Calculated properties

Formula, System, Theory, Remark, "EB(Cu 2p3/2) (EF = 0, calibrated to one experimental line) [eV]", Cu 2p3/2 chemical shift referenced to the substrate's own Cu 2p3/2 line [eV]
adsorbate-free Cu(111), "surface Cu atom (bonded to 9 Cu, and to N of the adsorbate; 0.1 Å above the adsorbate-free surface's top heavy atom; one of 3 alike) beside the adsorbed product of the step NMe2* → NMe* + CH3* (earlier: NMe2 is adsorbed alone), surface coverage 1.14 nm⁻²", PBEsol ΔSCF on r2SCAN+rVV10 geometries, "its lab check passed, but had no case like this; the product may have lower forms", 932.61, -0.20